SiC: 4H-SiC with 2 C added, structure a41706 by PBEsol => energy difference ΔE with respect to the starting configuration 0.23 eV
KGdO2 (space group R-3m) by r2SCAN => maximum on-site magnetic moment 6.86 μ_B, magnetic polarization J 0.00 T, min(E_non-FM) − EFM -4 meV per magnetic atom
dilute Sb in Ag (220 °C, +0.6 GPa) by LDA (remark: positive pressure is hydrostatic tension) => impurity–vacancy binding energy 0.386 eV, barrier for the solute jump into a neighboring vacancy 0.534 eV, relaxation volume of the solute 7.70 Å^3, log₁₀ D_solute (cm²/s) -17.81
LaN (space group R3m) by BEEF-vdW => net spin moment 0.00 Bohr magnetons per atom
Er2CuP2(0001) surface (space group P63/mmc) by PET-MAD => NH3 dissociation TS energy from a machine-learning potential on structures it optimized -0.44 eV, adsorption energy of intact NH3 from a machine-learned potential, with geometries optimized by the same potential -0.94 eV, E_ads(dissociated NH3, adjacent fragments, MLIP//MLIP) -3.09 eV
KAlGe (space group P4/nmm) by r2SCAN => theoretical band gap Eg 0.00 eV
Y3Cu4Ge4 (space group Immm) by r2SCAN => net spin moment 0.00 Bohr magnetons per atom
BaLa3Ga6 (space group Amm2) by r2SCAN => formation enthalpy -0.70 eV atom⁻¹
SrPd (space group Cmcm) by r2SCAN => formation enthalpy -0.61 eV atom⁻¹
La2P(331) surface (space group Fm-3m) by r²SCAN+rVV10 => E_surf 1.06 J m-2
HfSiAs (space group P4/nmm) by r2SCAN => decomposition energy (negative if stable) 21 meV/atom, DOS at the Fermi level 0.30 per eV per atom
MgZn2CdSe4-on-Ga3InAs4 stack (Ga3InAs4 strain +0.826%, cation-first sequence) by HSE06 with PBE spin-orbit shift and PBE potential alignment (remark: positive if it keeps its carrier in the second material) => valence-band offset ΔEv 1.53 eV, CBO 0.0116 eV
PdGa2 (space group Fm-3m) by r2SCAN => formation enthalpy -0.44 eV atom⁻¹
KPtGe3 (space group I4mm) by r²SCAN+rVV10 => ρ 7.29 g/cm³, decomposition energy (negative if stable) 16 meV/atom, cohesive energy Ec 4.15 eV atom⁻¹, DOS at the Fermi level 0.37 per eV per atom
calcite-type GaBO3(10-14) surface, against: GaAs by band alignment (HSE06, as a correction to r²SCAN+rVV10) => barrier height for electron injection from GaAs (HSE06) 0.85 eV, valence-band discontinuity ΔEv seen by holes from GaAs (HSE06 hybrid functional) 4.06 eV, lowest carrier injection barrier from GaAs calculated with the HSE06 hybrid functional 0.85 eV
NV⁻ center in 3C-SiC under (+0.75, +0.75, +2)% strain by ΔSCF r²SCAN => ZPL energy 0.9902 eV